First-principles data

Calculations on the gas-phase dissociative electron attachment e⁻ + GaMe2(OH) → GaMe(OH) + CH3⁻ with r2SCAN-D4//ωB97X-D3(BJ) (remark: not checked against measurements) yield a reaction threshold energy from thermochemistry at 0 K of 3.04 eV.

With ωB97M-V//ωB97X-D3(BJ), we obtain for the gas-phase dissociative ionization e⁻ + SnMeF2 → SnF2 + CH3⁺ + 2 e⁻ (remark: not checked against measurements) a reaction threshold energy from thermochemistry at 0 K of 10.49 eV.

Calculations on I⁺ fragment ion production via e⁻ + SnI2 → SnI + I⁺ + 2e⁻ in the gas phase with PBE0-D3(BJ)//ωB97X-D3(BJ) (remark: not checked against measurements) yield a reaction threshold energy from thermochemistry at 0 K of 13.05 eV.

With PBE0-D3(BJ)//ωB97X-D3(BJ), we obtain for the gas-phase dissociative ionization e⁻ + n-Si4H10 → SiH3SiH2SiH2 + SiH3⁺ + 2 e⁻ (parent molecule: tetrasilane) (remark: not checked against measurements) a reaction threshold energy from thermochemistry at 0 K of 11.32 eV.

With r2SCAN-D4//ωB97X-D3(BJ), we obtain for the gas-phase dissociative ionization e⁻ + SnMe3(GeH3) → SnMe2(GeH3)⁺ + CH3 + 2 e⁻ (remark: not checked against measurements) a reaction threshold energy from thermochemistry at 0 K of 9.14 eV.

With CCSD(T)//ωB97X-D3(BJ), we obtain for the gas-phase ion-pair formation e⁻ + Ga(OMe)2 → Ga(OMe)⁺ + OCH3⁻ + e⁻ (remark: not checked against measurements) a reaction threshold energy from thermochemistry at 0 K of 9.15 eV.

Calculations on the gas-phase dissociative electron attachment e⁻ + MoCp2(NH2)2 → MoCp(NH2)2⁻ + Cp with PBE0-D3(BJ)//ωB97X-D3(BJ) (remark: not checked against measurements; a ground state's spin is unsure) yield a reaction threshold energy from thermochemistry at 0 K of 1.94 eV.

With B2GP-PLYP-D3(BJ)//ωB97X-D3(BJ), we obtain for the gas-phase dissociative ionization e⁻ + PGMEA → CH3OCH2CH(CH3)OCO + CH3⁺ + 2 e⁻ (parent molecule: 1-methoxy-2-propyl acetate) (remark: this method's mean absolute error is over its lab check's limit) a reaction threshold energy from thermochemistry at 0 K of 13.67 eV.

Calculations on the gas-phase dissociative ionization e⁻ + CHBrI2 → CBrI2⁺ + H + 2 e⁻ with CCSD(T)//ωB97X-D3(BJ) yield a reaction threshold energy from thermochemistry at 0 K of 11.46 eV.

Calculations on the gas-phase dissociative ionization e⁻ + RhH(CO)2 → Rh(CO)2 + H⁺ + 2 e⁻ with ωB97M-V//ωB97X-D3(BJ) (remark: not checked against measurements) yield a reaction threshold energy from thermochemistry at 0 K of 16.38 eV.

With PBE0-D3(BJ)//ωB97X-D3(BJ), we obtain for the gas-phase dissociative electron attachment e⁻ + BClBr → BBr⁻ + Cl (remark: not checked against measurements) a reaction threshold energy from thermochemistry at 0 K of 3.48 eV.

Calculations on Zr(OH)3⁻ formation by electron attachment to gas-phase ZrCl(OH)3 with loss of a neutral chlorine atom with CCSD(T)//ωB97X-D3(BJ) (remark: not checked against measurements) yield a reaction threshold energy from thermochemistry at 0 K of 4.75 eV.

Calculations on Cl⁺ fragment ion production via e⁻ + SiFClBr2 → SiFBr2 + Cl⁺ + 2e⁻ in the gas phase with CCSD(T)//ωB97X-D3(BJ) (remark: not checked against measurements) yield a reaction threshold energy from thermochemistry at 0 K of 17.59 eV.

With B2GP-PLYP-D3(BJ)//ωB97X-D3(BJ), we obtain for the dipolar dissociation (DD) channel e⁻ + SiHF3 → F⁻ + [SiHF2]⁺ + e⁻ (gas phase) (remark: not checked against measurements) a reaction threshold energy from thermochemistry at 0 K of 11.94 eV.

Calculations on PFCl⁻ formation by electron attachment to gas-phase PFCl2 with loss of a neutral chlorine atom with CCSD(T)//ωB97X-D3(BJ) (remark: not checked against measurements) yield a reaction threshold energy from thermochemistry at 0 K of 2.22 eV.

With PBE0-D3(BJ)//ωB97X-D3(BJ), we obtain for the gas-phase dissociative ionization e⁻ + InCl2(OMe) → InCl2 + OCH3⁺ (rearranged) + 2 e⁻ (remark: not checked against measurements) a reaction threshold energy from thermochemistry at 0 K of 10.01 eV.

Calculations on the gas-phase dissociative electron attachment e⁻ + MoF4Cl2 → MoF3Cl2⁻ + F with ωB97M-V//ωB97X-D3(BJ) (remark: not checked against measurements) yield a reaction threshold energy from thermochemistry at 0 K of -0.79 eV.

Calculations on YCl2(AsH3)⁻ formation by electron attachment to gas-phase YCl3(AsH3) with loss of a neutral chlorine atom with r2SCAN-D4//ωB97X-D3(BJ) (remark: not checked against measurements; a ground state's spin is unsure) yield a reaction threshold energy from thermochemistry at 0 K of 4.72 eV.

Calculations on the gas-phase ion-pair formation e⁻ + P(iPr)Cl2 → P(iPr)Cl⁺ + Cl⁻ + e⁻ with PBE0-D3(BJ)//ωB97X-D3(BJ) (remark: not checked against measurements) yield a reaction threshold energy from thermochemistry at 0 K of 7.81 eV.

With ωB97M-V//ωB97X-D3(BJ), we obtain for the gas-phase dissociative ionization e⁻ + Co(CO)(NO)(CNMe) → Co(CO)(CNMe) + NO⁺ + 2 e⁻ (CNMe: methyl isocyanide) (remark: not checked against measurements; the double hybrid and the other functionals disagree; spin-contaminated) a reaction threshold energy from thermochemistry at 0 K of 10.89 eV.

With ωB97M-V//ωB97X-D3(BJ), we obtain for the gas-phase EI fragmentation pathway Te(SiH3)Cl + e⁻ → [TeCl]⁺ + SiH3 + 2e⁻ (remark: not checked against measurements) a reaction threshold energy from thermochemistry at 0 K of 11.41 eV.

With r2SCAN-D4//ωB97X-D3(BJ), we obtain for the gas-phase dissociative electron attachment e⁻ + CH2=C=O → CO + CH2⁻ (parent molecule: ketene) (remark: not checked against measurements) a reaction threshold energy from thermochemistry at 0 K of 2.97 eV.

With B2GP-PLYP-D3(BJ)//ωB97X-D3(BJ), we obtain for the gas-phase ion-pair formation e⁻ + Mg(tBu)Cl → MgCl⁻ + tBu⁺ + e⁻ (remark: not checked against measurements) a reaction threshold energy from thermochemistry at 0 K of 7.23 eV.

Calculations on the gas-phase dissociative ionization e⁻ + Si(OMe)2(OEt) → Si(OMe)(OEt)⁺ + OCH3 + 2 e⁻ with r2SCAN-D4//ωB97X-D3(BJ) (remark: not checked against measurements) yield a reaction threshold energy from thermochemistry at 0 K of 11.02 eV.